Simulation summary

[PBEsol+DMFT] PtFe4Ni3 intermetallic (No. 5): calculated band gap = 0.00 eV
[r²SCAN] C40 TiSi2 (P6222), +1.5% uniaxial strain along [1-100], other dimensions held: mean distance to the nearest neighbour = 2.568 Å, shortest distance from Ti to its first shell of neighbours = 2.588 Å, longest distance from Ti to its first shell of neighbours = 2.802 Å
[rev-vdW-DF2] hafnium platinum vanadium sulfide HfPtVS6 (No. 162): calculated band gap = 0.00 eV
[HSE06+D3] C4Br4S3 (P-1): lattice constant a = 8.140 Å, lattice constant b = 8.332 Å, lattice constant c = 9.144 Å, density = 2.793 g/cm³, mean distance to the nearest neighbour = 1.706 Å, shortest distance from S to its first shell of neighbours = 1.707 Å
[HSE] cesium copper chromium telluride Cs2Cu2CrTe4 (No. 12): density of states within about 0.2 eV of the Fermi level = 0.240 states/eV per atom, spin polarisation near the Fermi level = 11.24 %, largest spin moment on one atom = 3.479 μB
[r²SCAN] copper bismuth oxide CuBi3O6 (No. 10): volume = 14.6 Å³ per atom
[HSE03] MnS (I-4m2): magnetic moment = 0.00 μB per atom
[HSE] As2Ga3P (No. 15) (remark: doubtful: it includes the strain energy of another functional's geometry): energy relative to the C2/m order with 56% unlike pairs = -1.448 meV/atom
[GGA-PBEsol] SrCaNi2O4 (I4/mmm) (remark: doubtful): formation energy = -1.88 eV per atom
[HSE] C4Mo2SiZr (No. 156), -0.5% equibiaxial strain in (11-20): density of states within about 0.2 eV of the Fermi level = 0.227 states/eV per atom
[r²SCAN] LaZn2GaAl intermetallic (No. 44), +1% equibiaxial strain in (001): volume = 19.8 Å³ per atom
[HSE] iridium cadmium silicide Ir4Cd3Si (No. 139) (remark: without LO-TO splitting): highest zone-center phonon = 264 cm⁻¹
[r²SCAN+D3(BJ)-ATM] Br2C6F4 (No. 14), fixed C6F4I2 cell: electron effective mass = 0.72 electron masses
[GGA-PBEsol] FePtPdCu (F-43m): magnetic moment = 0.94 μB per atom
[r²SCAN] MgHg2Zn3Te6 (Pmm2): volume = 31.6 Å³ per atom
[r²SCAN] PbSnSeTe (Pmm2), -1.2% biaxial strain in the (001) plane: energy relative to the unstrained cell = 2.502 meV/atom, mean in-plane stress, positive in tension = -1.084 GPa